{"formula": "Na₂CoTiO₄", "sg": "P2/c, no. 13", "case": "element: Na", "xc": "r2SCAN", "average sodium binding energy Eb [eV per atom]": 3.01, "mean deinsertion voltage from the starting composition to the Na-free host [V]": 3.01, "volume change upon sodium uptake relative to the sodium-free structure [%]": 28.9, "E_hull of the fully Na-depleted phase (that phase excluded from the hull) [meV per atom]": 187, "theoretical specific energy as a cathode material for sodium batteries [Wh/kg]": 744}
{"formula": "NaMn7O12", "sg": "Im-3", "xc": "r2SCAN", "average sodium binding energy Eb [eV per atom]": 3.28, "volume change upon sodium uptake relative to the sodium-free structure [%]": 3.9, "mean deinsertion voltage from the starting composition to the Na-free host [V]": 3.28, "E_hull of the fully Na-depleted phase (that phase excluded from the hull) [meV per atom]": 43, "E_hull after complete Na extraction [meV per atom]": 43}
{"formula": "NaZnP", "sg": "P4/nmm, no. 129", "case": "element: Na", "xc": "HSEsol", "average sodium binding energy Eb [eV per atom]": 2.04, "mean deinsertion voltage from the starting composition to the Na-free host [V]": 2.04, "volume change upon sodium uptake relative to the sodium-free structure [%]": 65.5, "E_hull of the fully Na-depleted phase (that phase excluded from the hull) [meV per atom]": 571, "calculated Eg of the Na-free host [eV]": 0.00}